{"formula": "Tl2Se5", "sg": "I4/m, #87", "xc": "MS-PBEl", "remark": "doubtful", "electron effective mass m* [mₑ]": 0.39}
{"formula": "Mg2Sn2P3As", "sg": "C2, #5", "xc": "PBEsol+D3(BJ)", "electron effective mass m* [mₑ]": 0.12}
{"formula": "CsKCa2As2", "sg": "P4mm", "xc": "SCAN", "electron effective mass m* [mₑ]": 0.26}
{"formula": "LuSc3C2F4", "sg": "Cm", "xc": "HSE06+D3(BJ)", "remark": "doubtful", "electron effective mass m* [mₑ]": 0.63}
{"formula": "TaIrSn", "sg": "F-43m, #216", "xc": "DFT (PBEsol)", "electron effective mass m* [mₑ]": 0.27}
{"formula": "La2YScO6", "sg": "P1, #1", "xc": "DFT (PBEsol)", "electron effective mass m* [mₑ]": 0.66}
{"formula": "Na3LiB2F10", "sg": "C2/m, #12", "xc": "r2SCAN meta-GGA", "electron effective mass m* [mₑ]": 0.65}
{"formula": "Ba2PbF6", "sg": "Immm, #71", "xc": "DFT (PBEsol)", "electron effective mass m* [mₑ]": 0.95}
{"formula": "Cd4Hg2Se2Te3S", "sg": "C2", "xc": "r2SCAN meta-GGA", "electron effective mass m* [mₑ]": 0.05}
{"formula": "Pb6SiO8", "sg": "F-43m", "xc": "r²SCAN+rVV10", "electron effective mass m* [mₑ]": 0.44}
{"formula": "Ba6S5Te", "sg": "C2/m, #12", "xc": "r2SCAN meta-GGA", "remark": "doubtful", "electron effective mass m* [mₑ]": 0.44}
{"formula": "BaCd3Se4", "sg": "P63/mmc, #194", "xc": "TASK", "electron effective mass m* [mₑ]": 0.28}
{"formula": "Ga2AlAs3", "sg": "C2221, #20", "xc": "AM05", "electron effective mass m* [mₑ]": 0.06}
{"formula": "Pb4CdSe2Te3", "sg": "R3m, #160", "xc": "HISS", "electron effective mass m* [mₑ]": 0.19}
{"formula": "BaMgGe", "sg": "Pnma, #62", "xc": "r2SCAN meta-GGA", "remark": "doubtful: the gap is so narrow that the bands may be inverted", "electron effective mass m* [mₑ]": 0.88}
{"formula": "Sn5SiO12", "sg": "Cm", "xc": "HSE06 hybrid DFT", "electron effective mass m* [mₑ]": 0.34}